| Crystal | Symmetry | Case | Functional | Remark | Result |
|---|---|---|---|---|---|
| cubic LiWAs | F-43m, no. 216 | no spin | r²SCAN+rVV10 | - | formation energy 0.40 eV per atom |
| MgTiTaN3 | C2/m | - | r2SCAN meta-GGA | - | volume 10.0 Å³ per atom |
| rhombohedral Lu6MoO12 | R-3, no. 148 | - | r2SCAN meta-GGA | - | density 9.11 g/cm³; energy above competing phases 1 meV/atom; cohesive energy 6.94 eV/atom |
| triclinic Li3ScTi4Co2Ni3Ge5 | P1, no. 1 | - | r²SCAN+rVV10 | - | formation energy -0.63 eV per atom |
| monoclinic VCr3B8(111) slab | Pm, no. 6 | no spin | DFT (PBEsol) | - | surface energy 2.90 J/m² |
| tetragonal BeSb2 | P41212, no. 92 | - | r2SCAN meta-GGA | - | density 5.24 g/cm³; energy above competing phases 21 meV/atom; cohesive energy 2.95 eV/atom |
| CsHgSb | Pbca | (010) surface | r2SCAN meta-GGA | - | surface energy 0.12 J/m² |
| LiScAl2 | Fm-3m | (311) surface | r²SCAN+rVV10 | - | work function 3.58 eV |
| Be2GeSiP4 | I-4 | - | r²SCAN+rVV10 | - | volume 17.0 Å³ per atom |
| monoclinic ordered W0.5Mo0.5GeAs | Cm, no. 8 | - | HSE06 hybrid DFT | - | formation energy -0.15 eV per atom |
| tetragonal Ga2Sn2O7(110) slab | I4/m, no. 87 | - | r2SCAN meta-GGA | - | ionization energy 6.99 eV |
| orthorhombic LiAl2Ti2NbO10(302) slab | Amm2, no. 38 | - | r2SCAN meta-GGA | - | surface energy 1.18 J/m² |
| trigonal Co3Al2Ge | P-3m1, no. 164 | - | r²SCAN+rVV10 | - | magnetic moment 0.28 μB per atom |
| rhombohedral In6MoO12 | R-3, no. 148 | - | Boltzmann equation in r²SCAN | - | share of the lattice thermal conductivity that is tunnelling between modes in r2SCAN at 300 K 8.00 %; ratio of the best direction's lattice thermal conductivity to the worst's at 300 K by the Boltzmann equation in r2SCAN 1.08; lattice thermal conductivity in its worst direction at 300 K by the Boltzmann equation in r2SCAN 6.72 W/(m K); mean width of the phonons, as a share of their frequency, in r2SCAN at 300 K 2.3 %; mean lattice thermal conductivity at 300 K by the Boltzmann equation in r2SCAN 7.09 W/(m K) |
| rhombohedral Sc3MoO6 | R-3, no. 148 | - | r²SCAN+U | without scattering by spins | lattice thermal conductivity along a at 300 K by the Boltzmann equation in r2SCAN+U 12.33 W/(m K); lattice thermal conductivity along b at 300 K by the Boltzmann equation in r2SCAN+U 12.33 W/(m K); lattice thermal conductivity along c at 300 K by the Boltzmann equation in r2SCAN+U 12.95 W/(m K); lattice thermal conductivity in its best direction at 300 K by the Boltzmann equation in r2SCAN+U 12.95 W/(m K); mean lattice thermal conductivity with one isotope of each element at 300 K by the Boltzmann equation in r2SCAN+U 12.69 W/(m K) |
| monoclinic FePtSb5As(011) slab | C2/m, no. 12 | no spin | r2SCAN meta-GGA | - | surface energy 0.96 J/m² |